First-principles data

Within r²SCAN (VASP), the Sn_Si substitutional defect at a (0001) double Shockley SF (DSSF) with (6,2) stacking in SiC (P6_3mc) (4H polytype, Zhdanov notation read toward the Si face, charge state 0, relative to the same defect at the bulk h site) (remark: not checked against measurements) is found to have a site energy (0.9 Å from the fault's middle towards the anion face, in cubic stacking) of 0.042 eV, a site energy (1.6 Å from the fault's middle towards the cation face, in cubic stacking) of 0.041 eV, a site energy (3.5 Å from the fault's middle towards the anion face, in cubic stacking) of 0.041 eV, a site energy (4.1 Å from the fault's middle towards the cation face, in cubic stacking) of 0.044 eV and a site energy (14.2 Å from the fault's middle towards the cation face, in cubic stacking) of 0.043 eV.